Calculated properties

Formula; Space group; Functional; Result
InGaN2; No. 10; PBEsol; formation energy per atom 0.1 eV atom⁻¹
MgSnF6; No. 148; M06-2X; calculated Eg 9.7 eV